crystal, symmetry, case, theory, remark, specific surface energy [J/m²], measured
Zn2SnS4, #121, (101)-oriented surface, r2SCAN, -, 0.4, -
MgZr5Ru6, #164, (11-22)-oriented surface, r2SCAN, -, 2.5, -
Cd4Se3S, Pmn21, (100) surface, r²SCAN+rVV10, -, 0.5, -
Ba3Cu4As4, #71, (121)-oriented surface, r2SCAN, -, 0.5, -
Mg2CdS3, #43, (132)-oriented surface, r²SCAN+rVV10, -, 0.7, -
Mo5GaC2, #71, (121)-oriented surface, r2SCAN, -, 2.5, -
Sc2Se3, #62, (121)-oriented surface, r²SCAN+rVV10, -, 0.7, -
HgTeSe2, C2/m, (111) surface, r²SCAN+rVV10, -, 0.3, -
SrCuGe, #187, (10-12)-oriented surface, r2SCAN, -, 1.0, -
ScVP, #62, (101)-oriented surface, r2SCAN, -, 1.7, -
CaTh3P4, Cmmm, (201) surface, r²SCAN+rVV10, -, 1.0, -
Ag2SiSe3, #36, (010)-oriented surface, r2SCAN, -, 0.2, -
TaCo3Ga2, #164, (10-10)-oriented surface, r2SCAN, -, 2.3, -
Heusler Pd2MnGe, -, (211)-oriented surface, r2SCAN, -, 1.2, -
Y2CdPb3, Cmmm, (131) surface, r2SCAN, -, 0.7, -
Zr3Cu4Si2, #189, (11-20)-oriented surface, r2SCAN, -, 2.1, -
CrP2O7, #4, (012)-oriented surface, r2SCAN, may be polar, 0.9, -
manganotapiolite (MnTa2O6), -, (110)-oriented surface, r²SCAN+U, -, 1.0, -
Na2Ga2GeS6, #43, (101)-oriented surface, r²SCAN+rVV10, -, 0.5, -
GdRuGa3, #221, (100)-oriented surface, r²SCAN+rVV10, -, 1.7, -
Ba2Zn3As2O2, I4/mmm, (103) surface, r2SCAN, -, 0.7, -
PbSnO3, #148, (10-17)-oriented surface, r²SCAN+rVV10, -, 0.2, -
Mg2HgSe3, #9, (010)-oriented surface, r2SCAN, -, 0.4, -
Ba2SrSeO6, #225, (100)-oriented surface, r2SCAN, -, 0.9, -
calcite (CaCO3), -, (10-17)-oriented surface, r²SCAN+rVV10, perhaps lowered by a distortion, 0.7, CaCO3 (R-3c): surface energy 0.23 J/m² (experimental)
Sc2Hf3Ge4, P21/c, (10-1) surface, r2SCAN, -, 1.7, -
Mo4N3, #139, (001)-oriented surface, r2SCAN, perhaps lowered by a distortion, 1.2, -
Ni8Si, #139, (301)-oriented surface, r2SCAN, -, 2.1, -
Fe2Zn, P-3m1, (10-11) surface, r2SCAN, -, 2.0, -
Mg3Ir2In2, #166, (01-12)-oriented surface, r2SCAN, -, 1.1, -
In2Si2O7, P21/c, (101) surface, r2SCAN, -, 1.3, -
Cu2HgSiTe3Se, #8, (001)-oriented surface, r2SCAN, may be polar, 0.7, -